First-principles data

[r2SCAN meta-GGA] InGaZnO4 in the amorphous phase, O atom (bonded to 1 In, 1 Ga and 2 Zn at 1.90 to 2.19 Å), defect-free, melt-quenched sample 1 (remark: such values missed their lab check; a learned potential made the glass): ¹⁷O quadrupole coupling C_Q (eQV_zz/h) = 2.37 MHz, quadrupolar asymmetry parameter ηQ = 0.29